Calculated properties

- TaNb<sub>3</sub>Ir<sub>8</sub> (P1, #1): PET-OMat-S (machine-learned potential) E<sub>f</sub> -0.54 eV/atom
- HgZn<sub>2</sub>SeTe<sub>2</sub> (Cm, #8): optB88-vdW E<sub>f</sub> -0.37 eV/atom